| Formula | Symmetry | Method | Modulus of rigidity (G) [GPa] | E-modulus [GPa] |
|---|---|---|---|---|
| orthorhombic F5 K2 Mo1 | P2$_1$2$_1$2$_1$ | r2SCAN+U | 15 | 39 |